Simulation summary

| formula | symmetry | case | observed | method | remark | result |
|---|---|---|---|---|---|---|
| InSSbSe2 | - | neutral In vacancy (V_In) in a sheet, 35-atom cell, chemical potentials of the pure elements | - | HSE06 | doubtful: it includes the strain energy of another functional's geometry | E_form 3.33 eV |
| Cu3PS4 | I-42m, no. 121 | As-for-P substitution (As_P), sublattice concentration 1/4 | - | PBEsol | - | median ħω of optical transitions 3.312 eV |
| intermetallic LuPb2 | I4/mmm, no. 139 | - | - | r²SCAN+rVV10+SOC | - | near-Fermi-level density of states (DOS, window half-width ≈ 0.2 eV) 0.828 states/eV per atom; avg. Fermi velocity v_F 5.929 10⁵ m/s |
| BaSnO3 (barium tin oxide) | R-3, no. 148 | (11-20) slab, film thickness 11.4 Å | BaSnO3 (Pm-3m): ionisation energy = 7.01 eV | HSE12 | - | ionisation energy 6.84 eV |
| intermetallic Rh3In | P63/mmc, no. 194 | - | - | r2SCAN | - | near-Fermi-level density of states (DOS, window half-width ≈ 0.4 eV) 0.912 states/eV per atom |
| ordered LaFeGe0.5Si0.5 | P4mm, no. 99 | Al-for-Si substitution (Al_Si), sublattice concentration 1/4 | - | r2SCAN | - | a-axis length 4.170 Å; length of lattice vector c 7.101 Å; average bond length at the dopant site (4 nearest neighbors) 2.429 Å; relative change in mean atomic volume 0.965 % |
| rock-salt SnSe | Fm-3m | Co substituting for Sn, 1 in 16 | - | PBE0-1/3 | - | total magnetic moment per cell 3 Bohr magnetons; max. atomic spin moment m_s 2.631 Bohr magnetons |
| AgSbF4 | P4/mmm | - | - | r2SCAN | - | G_H 27.26 GPa; VRH Young's modulus 74.06 GPa; C11 144.2 GPa; C12 75.86 GPa; C13 59.04 GPa; C33 117.1 GPa |
| Ba2PdZn4Ge3 (barium palladium zinc germanide) | C222, no. 21 | - | - | r²SCAN+SOC | - | near-Fermi-level density of states (DOS, window half-width ≈ 0.4 eV) 0.256 states/eV per atom |
| intermetallic TiCrIrZn | F-43m, no. 216 | - | - | TM | - | total magnetic moment per atom 0.74 μB/atom |
| intermetallic ZrAg5 (110) surface | P4/mmm, no. 123 | film thickness 8.3 Å | - | HSE06 | - | theoretical E_g 0.00 eV |
| PtTe (platinum telluride) | R-3m, no. 166 | Cl-for-Te substitution (Cl_Te), sublattice concentration 1/14 | - | r²SCAN+D3(BJ) | - | a-axis length 3.945 Å; length of lattice vector c 20.14 Å; average bond length at the dopant site (3 nearest neighbors) 2.573 Å; relative change in mean atomic volume -0.794 % |
| B4InSb5 | Cm, no. 8 | neutral Li interstitial defect (Li_i), 30 atoms per supercell | - | r2SCAN | - | maximum displacement of a host atom from its unrelaxed position 0.140 Å |
| BaCaZnTe3 | Cmcm | neutral Ba-on-Ca antisite, 36-atom cell, from the pure elements | - | PBEsol | - | E_form 0.19 eV |
| Sr2H2BrI | P4mm | S substituting for Br, 1 in 4 | - | HSE06 | - | a-axis length 4.243 Å; length of lattice vector c 8.088 Å; average bond length at the dopant site (8 nearest neighbors) 3.066 Å; relative change in mean atomic volume -1.661 % |
| ordered W0.5Mo0.5S0.5Se1.5 | P2/m, no. 10 | 2D sheet, 1 ML | - | r²SCAN+rVV10 | doubtful: it includes the strain energy of another functional's geometry | enthalpy of formation -0.69 eV atom⁻¹ |
| intermetallic Ta3Rh | Pm-3n, no. 223 | - | - | PBEsol | - | near-Fermi-level density of states (DOS, window half-width ≈ 0.4 eV) 0.668 states/eV per atom |
| intermetallic NbRh8 (001) surface | I4/mmm, no. 139 | film thickness 7.6 Å | - | r2SCAN | - | E_vac − E_F 4.82 eV |
| Tl2ZnSnSe4 (thallium zinc tin selenide) | I-42m, no. 121 | (100) slab, film thickness 8.0 Å | - | HSE06 | - | electron affinity χ 4.74 eV |
| intermetallic Ti2RuAu | P4/mmm, no. 123 | - | - | PET-OMat-S (machine-learned potential) | - | volume per atom 16.0 Å³/atom |
| intermetallic Ca2Rh3Zn | R-3m, no. 166 | neutral Zn vacancy (V_Zn), 24 atoms per supercell | - | HSE12s | - | near-Fermi-level density of states (DOS, window half-width ≈ 0.4 eV) 0.473 states/eV per atom |
| intermetallic Hf2VPt | P4/mmm, no. 123 | - | - | PBEsol | - | near-Fermi-level density of states (DOS, window half-width ≈ 0.2 eV) 1.022 states/eV per atom; avg. Fermi velocity v_F 3.581 10⁵ m/s |
| orthorhombic GeMgN2 | - | Si-for-N substitution (Si_N) (site 2 of 2), sublattice concentration 1/16 | - | optB88-vdW | - | total magnetic moment per cell 0.998 Bohr magnetons; max. atomic spin moment m_s 0.228 Bohr magnetons |
| ordered Hf0.8Zr0.2Se1.6Te0.4 | P3m1, no. 156 | - | - | r²SCAN+D3(BJ) | - | a-axis length 3.796 Å; length of lattice vector c 31.65 Å |
| ordered AlAs0.5Sb0.5 | Cm, no. 8 | neutral Al vacancy (V_Al) (next to 2 Al, 4 As and 2 Sb), 32-atom cell, chemical potentials of the pure elements | - | PBEsol | - | E_form 0.92 eV |
| intermetallic Sr2Ag2In | C2/c, no. 15 | - | - | TM | doubtful: it includes the strain energy of another functional's geometry | enthalpy of formation -0.29 eV atom⁻¹ |
| AgCu2Al2 | P4/mbm | neutral Al-on-Ag antisite, 40-atom cell, from the pure elements | - | rev-vdW-DF2 | doubtful: it includes the strain energy of another functional's geometry | E_form 0.39 eV |
| TaNb6MoC4 (tantalum niobium molybdenum carbide) | P3m1, no. 156 | neutral Nb vacancy (V_Nb) (site 5 of 6), 48-atom cell, chemical potentials of the pure elements | - | HSE06 | doubtful: it includes the strain energy of another functional's geometry | E_form 5.52 eV |
| BCo2GeY | - | (100) slab, thickness ≈ 7 Å, indices referred to the ordered cell | - | HSE12 | - | E_vac − E_F 3.82 eV |
| Sn2AsTe | R3m | (11-20) surface, 6.1 Å film | - | PBEsol | - | E_vac − E_F 4.59 eV |
| BaFO4Ru | C2/m, no. 12 | - | - | HSE06 | - | max. atomic spin moment m_s 0.477 Bohr magnetons |
| Lu4Zr3O12 | P-1 | Sc substituting for Zr (site 2 of 2), 1 in 6 | - | PBEsol | - | energy of substitution 2.42 eV |